Simulation summary

* AlN(10-10) (clean surface), surface N atom (bonded to 3 Al, and to Hf of the adsorbate; 0.1 Å above the adsorbate-free surface's top heavy atom) beside adsorbed HfCp(NMe2)3 (with a ligand detached from its metal), surface concentration Γ = 0.59 nm⁻²: r²SCAN on r²SCAN+rVV10 geometries (remark: partly dissociated, with a bond stretched by over 18%; at best metastable, as a reacted form is lower) ground-state partial charge on N from Bader analysis -2.25 e, q_Bader(N) with the core hole (hole charge included) -1.69 e
* wurtzite GaN, Ge_Ga-In_Ga associate, charge state +1: r2SCAN meta-GGA Bader charge on a single N atom at 1.2 Å from the defect centre -1.60 e, ⟨q_Bader⟩ over 2 N atoms at 2.5 Å from the defect centre -1.61 e, ⟨q_Bader⟩ over 2 N atoms at 2.6 Å from the defect centre -1.60 e, Bader charge on a single N atom at 3.3 Å from the defect centre -1.61 e, Bader charge on a single N atom at 3.5 Å from the defect centre -1.59 e, ⟨q_Bader⟩ over 2 Ga atoms at 3.6 Å from the defect centre 1.62 e
* hydroxylated m-HfO₂(-111) with 2.3 terminal OH, 2.3 bridging OH and 2.3 H₂O per nm², N atom (bonded to 2 H and C, and to Hf of the surface; donating an H bond to O) of intact adsorbed aniline, surface concentration Γ = 0.76 nm⁻²: r²SCAN on r²SCAN+rVV10 geometries ground-state partial charge on N from Bader analysis -1.32 e, q_Bader(N) with the core hole (hole charge included) -1.31 e, increase in the adsorbate's Bader electron population with the core hole (an overestimate of the charge transfer) 0.16
* clean β-Si₃N₄(0001) surface, N atom (bonded to 2 C and Zr, and to Si of the surface; one of 3 alike) of intact adsorbed ZrCp(NMe2)3, surface concentration Γ = 0.67 nm⁻²: r²SCAN on r²SCAN+rVV10 geometries (remark: the surface is metastable, as it has a lower form; partly dissociated, with a bond stretched by over 18%) ground-state partial charge on N from Bader analysis -1.51 e, q_Bader(N) with the core hole (hole charge included) -1.32 e, increase in the adsorbate's Bader electron population with the core hole (an overestimate of the charge transfer) 0.23, max–min spread in initial-state N 1s chemical shifts among like atoms 0.13 eV
* h-BN, Mg_B-Si_B associate, at the measured lattice, charge 0, atom: N with 1 B at 1.39 Å, 1 Si at 1.61 Å and 1 Mg at 1.97 Å, 1.6 Å from the defect: r2SCAN meta-GGA ground-state q_Bader(N) -2.23 e, change in N Bader charge relative to the perfect crystal -0.01 e